| Crystal | Case | Method | Remark | Result |
|---|---|---|---|---|
| α-cristobalite SiO2(101) with OSiMe3 and OH coverages of 2.4 and 2.4 nm⁻² | surface Si atom (bonded to O and 2 C, and to O of the adsorbate; 1.3 Å below the adsorbate-free surface's top heavy atom) beside reacted CO2 (turned into C2H3O2 (with CH3 from the slab, on Si)), coverage 0.61 × 10¹⁴ cm⁻² | r²SCAN ΔSCF on r²SCAN+rVV10 geometries | its lab check passed, but had no case like this; one of several forms of this termination; other products may be lower | Si 2p3/2 core-electron binding energy (CEBE) from the adsorbate-free substrate's vacuum level on a scale anchored to one measured line 107.09 eV; ΔEB(Si 2p3/2) relative to the substrate line -0.76 eV; initial-state term of ΔEB(Si 2p3/2) relative to the substrate line -0.58 eV; core-hole screening contribution to the Si 2p3/2 BE shift relative to the substrate signal -0.18 eV |
| clean NiSi(010) slab (Miller indices referred to the Pnma cell with b shortest) | surface Si atom (bonded to 4 Ni and Si, and to Zn of the adsorbate; 0.2 Å above the adsorbate-free surface's top heavy atom; one of 2 alike) beside reacted ZnEt2 (split into C2H5Zn (on Ni and Si) and C2H5 (on Si)), coverage 0.44 × 10¹⁴ cm⁻² | RPBE ΔSCF on r²SCAN+rVV10 geometries | its lab check passed, but had no case like this; the thin slab distorts; the surface is metastable, as it has a lower form; other products may be lower | Si 2p3/2 BE (vs. EF, one-point calibration to experiment) 98.97 eV; ΔEB(Si 2p3/2) relative to the substrate line -0.70 eV |